With HSE06, we obtain for the Ga(Sn)-In(Sn) associate in rutile tin dioxide (space group P4_2/mnm, #136) (charge -1, spin 1/2, about Cs symmetry, nucleus: Sn with 6 O at 2.02 to 2.10 Å, 3.77 Å from the atom with the most spin) (remark: the isotropic part lacks core polarization) an isotropic component of the tin-119 hyperfine tensor of 11.5 MHz and an anisotropic ¹¹⁹Sn hyperfine coupling constant b (A∥ = a + 2b) of -0.42 MHz.